Calculated properties

- rutile (titania), interstitial H, charge 0, spin 1/2, about C1 symmetry, nucleus: Ti with 6 O at 1.97 to 2.12 Å, with the most spin: HSE (remark: hardly checked against measurements for such a metal; much of the isotropic part may be the PAW potential's error; the orbital term is left out, and may be large) smallest-magnitude principal value of the ⁴⁷Ti hyperfine tensor 14.1 MHz, intermediate-magnitude principal value of the ⁴⁷Ti hyperfine tensor 23.5 MHz, largest-magnitude principal value of the ⁴⁷Ti hyperfine tensor 60.9 MHz, core-polarization contribution to the ⁴⁷Ti isotropic hyperfine coupling 49.8 MHz
- SiF2I2* dissociation to SiFI2* + F* on Si-terminated PtSi(011) (cell axes ordered b < a < c): harmonic transition-state theory on RPBE//rev-vdW-DF2 (remark: a lower path, on which other bonds change too, may exist; further bonds break past the saddle) base-10 logarithm of the per-site reverse rate constant in s⁻¹ at 300 °C and unit coverages -5.9, reactive sticking coefficient at 300 °C (log10) -13.9
- parallel bilayer of BN midway between Ab Bc and Ab Ca stacking, stacking notation starts at the bottom, capitals mark anions: RPA@PBEsol on r²SCAN+rVV10 geometries (remark: not checked against measurements; sensitive to the layer spacing, which this method didn't relax) energy relative to Ab Bc stacking 4.79 meV per unit cell
- gas-phase reaction Ga(allyl) → Ga + allyl: PBE0-D3(BJ) (remark: not checked against measurements) bond dissociation enthalpy, ΔH_298 218.0 kJ/mol, reaction entropy at 298 K and 1 bar 119 J/(mol K)
- isolated slab with 8 metal-atom layers built from bulk ferroelectric Pca21 HfO2 in the (101) orientation, polar axis c, with 1 × (3 O replaced by 2 N) on each face per 36 Å² cell, faces named by its polarization as cut: r²SCAN on r²SCAN+rVV10 geometries (remark: not checked against measurements) energy of the uncleaved crystal above the bulk monoclinic phase (space group P21/c) 61.7 meV per cation
- gaseous RhH2F, name: fluorodihydridorhodium: ωB97M-V//ωB97X-D3(BJ) Rh 4d contribution to the orbital occupied by the extra electron at the optimized anion geometry 86 %, Rh 5s contribution to the orbital occupied by the extra electron at the optimized anion geometry 7 %, F 2p contribution to the orbital occupied by the extra electron at the optimized anion geometry 6 %, root-mean-square orbital radius r_rms of the excess electron (relaxed anion) 1.2 Å
- reaction Rh(cod)Cp(g) → Rh(s) + 35/4 C(s) + 17/4 CH4(g), cod: 1,5-cyclooctadiene: optB88-vdW//rev-vdW-DF2 (remark: this method missed its lab check, putting depositions too far uphill) electronic energy of reaction -5.50 eV, free energy of reaction, ΔGr, at 200 °C and a partial pressure of 1 bar for each gas -7.78 eV, free energy of reaction, ΔGr, at 300 °C and a partial pressure of 1 bar for each gas -8.20 eV, free energy of reaction, ΔGr, at 400 °C and a partial pressure of 1 bar for each gas -8.61 eV
- the third transition state in the aqueous cleavage of the Zr-O bond of Zr(OH)3-OZr(OH)3 (a cluster model of ZrO2) by HO2⁻ (keeping its O-O bond), 3 further explicit waters, etchant at 1 mol/L, a path on which the metal first binds the new group; at this point: Zr-O forms and H transfer: B3LYP-D4/C-PCM length of the Zr–O bond to the leaving group 1.933 Å, imag. freq. (abs. value) 94 cm-1, Zr···O distance for the bond being formed 2.813 Å, entering group–reaction centre–leaving group angle 98 degrees